hexagonal gallium mononitride, Li–P defect pair (Li_Ga–P_N), C3v-symmetric defect, net charge -2
functional: RPBE at r²SCAN's lattice
⟨d(Li–N)⟩ over 3 N neighbors of the defect Li: 1.964 Å